First-principles data

Crystal  Symmetry  System  Theory  Substitution energy [eV]
TiAl2  I41/amd  Ni at the Al position (next to 8 Al and 4 Ti), substitution level 1/16  LDA  0.01